LiLaGe₂(001) slab (space group Pnma, No. 62), 5.4 Å film | r2SCAN | mean distance to the nearest neighbour: 2.695 Å | distance between the film's outermost nuclei: 3.880 Å | shortest distance between two atoms: 2.578 Å
MgPb₂S₂Se (space group P3m1, No. 156), neutral sulfur vacancy defect (Vac_S) (next to 6 Pb), 24-atom cell | BLYP | calculated widest gap near the Fermi level: 0.693 eV | calculated gap between filled and empty levels: 0.693 eV
Zn₄SeTe₃ (space group P3m1, No. 156), neutral zinc vacancy defect (Vac_Zn) (site 3 of 4), 32-atom cell, from the pure elements | r2SCAN (remark: doubtful) | formation energy: 2.44 eV
Sr2GaTaO6 (space group Fm-3m), neutral Sr vacancy, 40-atom cell, from the pure elements | r2SCAN | formation energy: 9.62 eV
FeRu₂B₃ (space group R32, No. 155) | rVV10 | density of states within about 0.4 eV of the Fermi level: 0.415 states/eV per atom | energy of mixing from RuB and FeB in the P-6m2 structure: 38.73 meV/atom
V₂Ru₂Ga (space group Cmcm, No. 63) | PET-MAD-S 1.6 (machine-learned potential) | bulk modulus: 198 GPa
W₂As₃ (space group C2/m, No. 12), lithium atom occupying a tungsten lattice site (Li_W) (6-fold site), 1 in 12 | r2SCAN | substitution energy: 0.29 eV
Y₂Pd₂Cu₃(100) slab (space group C2/m, No. 12), 13.3 Å film | LDA (remark: doubtful: it includes the strain energy of another functional's geometry) | surface energy: 1.69 J/m2
Nb3Sb2Te5 (space group I-43m), S substituting for Te (4-fold site), 1 in 20 | r2SCAN | calculated widest gap near the Fermi level: 1.017 eV | calculated gap between filled and empty levels: 1.017 eV
Sc₄IrNi₂(0001) slab (space group R-3m, No. 166), 7.2 Å film | LDA | calculated band gap: 0.00 eV
Ni₅ZnAl₂ (space group Cmmm, No. 65), neutral nickel vacancy defect (Vac_Ni) (site 3 of 3), 32-atom cell | r2SCAN | mean outward shift of the defect site's first shell of neighbours: -0.019 Å | largest shift of a host atom: 0.126 Å
ZnO2 (space group Pa-3), (001) surface, 4.9 Å film | r2SCAN | surface energy: 0.76 J/m2
Cs₂Ba₃Cu₂Sb₂S₁₀ (space group P-1, No. 2), phosphorus atom occupying a sulfur lattice site (P_S) (site 1 of 5), 1 in 20 | r2SCAN | net spin moment of the cell: 1 μB | largest spin moment on one atom: 0.208 μB
CaCu₂O₃ (space group Pmmn, No. 59), magnesium atom occupying a copper lattice site (Mg_Cu), 1 in 16 | r2SCAN | substitution energy: -3.63 eV
ZrNbRu₂(110) slab (space group Fm-3m, No. 225), 6.7 Å film | r2SCAN | calculated band gap: 0.00 eV
Sc₂TaC₂ (space group C2/c, No. 15) | HSE06 | calculated band gap: 0.00 eV